Computed values

monoclinic ZrO2, substitutional Sc impurity at the Zr site adjacent to a substitutional F impurity at the O site, charge +1, spin 1/2, on the O site with 3 Zr at a mean 2.09 Å, about C1 symmetry, nucleus: F with 2 Zr at 2.18 to 2.29 Å and 1 Sc at 2.19 Å, part of the defect, 2.79 Å from the atom with the most spin by hybrid DFT (HSE06) => spin density integrated over the atom's Voronoi cell 0.007 electrons, p contribution to the site's PAW-sphere spin magnetisation 0.006 electrons